Compound, Symmetry, Case, Functional, Remark, Change in rigid work of separation per Zn atom relative to the pure crystal [eV], Maximum traction under rigid separation [GPa], Relative change in cohesive strength (peak traction) vs. the pure crystal [%]
Si, Fd-3m, "cleavage through a sheet of Zn on Si sites in the (111) plane, 1.95 Zn per nm² or 1 per 4 primitive cells of the plane, neutral cell, cut between atomic planes 2.36 Å apart", r²SCAN, not checked against measurements, -1.09, 20.4, -8.2